r2SCAN gives tetragonal MnSr2Te2F2 in P-4m2 a volume per atom of 25 Å3/atom. r²SCAN+rVV10 predicts that KNaPaCl6 in P-31c has a volume per atom of 31 Å3/atom.